{"formula": "hydroxylated monoclinic-phase HfO₂(1̄11) at 2.3 terminal OH, 2.3 bridging OH and 2.3 H₂O per nm²", "case": "reaction O-H* + AlCl3 → O-AlCl2* + HCl (first ligand exchange), 1.31 nm² surface cell", "xc": "HSE06-D3(BJ)//r²SCAN+rVV10", "remark": "r2SCAN+rVV10 missed its lab check on barriers; other bonds change too", "activation barrier (from the adsorbed state) [eV]": 0.81, "transition-state energy (relative to the separated reactants) [eV]": -2.38, "reverse barrier (from the adsorbed products) [eV]": 0.49, "overall barrier (largest rise from any state to a later one, desorption included) [eV]": 0.99}
{"formula": "clean GaAs (110)", "case": "reaction Zn(C2H5)2(g) → ZnC2H5* + C2H5* (dissociative adsorption; ZnC2H5 goes to the As atom and C2H5 to the Ga atom) at two top atoms that face each other across a trough (bare Ga and bare As), surface cell area 1.35 nm²", "xc": "transition-state theory on rev-vdW-DF2//r²SCAN+rVV10", "remark": "r2SCAN+rVV10 missed its lab check on barriers", "log10 of the rate constant of crossing the barrier in s⁻¹ (from the adsorbed state, 400 °C)": 12.2}
{"formula": "amorphous Ga-Zn oxide (Ga:Zn = 2:1)", "case": "nearest metal to an H on metal at an O vacancy holding one H (charge +1)", "xc": "r²SCAN ΔSCF", "remark": "not checked against measurements; a learned potential made the glass; some sites include a lasting rearrangement of the glass", "scatter (1σ) of the core-level Ga 2p binding-energy shift (over 23 sites where that is Ga) [eV]": 0.34}
{"formula": "NH₂NH adsorbed on Ru(101̄5) with a precoverage of 5.9 C₂H₅ nm⁻²", "case": "1.35 nm² surface supercell", "xc": "r²SCAN+rVV10//rev-vdW-DF2", "remark": "the same calculation in rev-vdW-DF2 missed its lab check on clean surfaces; the layer rearranges into a higher form than its reference, and a lower one may exist; the layer has a lower arrangement that the search missed; the search may have missed a lower arrangement of the layer", "formation energy (against NH3(g) and H2(g)) [eV]": 0.80, "change in adsorption energy from the clean surface (positive if weaker) [eV]": 0.85}